Simulation summary

At the r²SCAN ΔSCF on r²SCAN+rVV10 geometries level, a surface In atom (bonded to 4 O, and to Cl of the adsorbate; 1.3 Å below the adsorbate-free surface's top heavy atom) beside reacted HCl (split into Cl (on In) and H (on O)) on amorphous InGaZnO4 surface at a coverage of 6.9 OH per nm² (coverage 0.86 per nm²) (remark: its lab check passed, but had no case like this; one small patch, and a learned potential made the glass; the surface is metastable, as it has a lower form; other products may be lower) shows a XPS chemical shift of In 3d5/2 from the substrate component of 0.66 eV, an initial-state contribution to the In 3d5/2 core-level shift relative to the substrate peak of 0.42 eV and a final-state contribution to the In 3d5/2 core-level shift relative to the substrate peak of 0.24 eV.